{"compound": "β-N4Si3", "system": "missing Si atom adjacent to H in an interstitial position (v_Si–H_i), net spin moment: 1 μB for charge 0, 0 μB for charge -1", "method": "HSE06", "remark": "from an extrapolated curve; such values missed their lab check", "ΔE_rel at q = 0, initial geometry q = -1 [eV]": 0.80, "Huang–Rhys factor for lattice relaxation after the charge-state change -1 → 0, evaluated in charge state 0": 10}